## tetragonal AgHoS$_2$ (I4$_1$/amd)
DFT-PBEsol results
remark: doubtful
density of states within about 0.2 eV of the Fermi level: 0.644 states/eV per atom
spin polarisation near the Fermi level: -82.50 %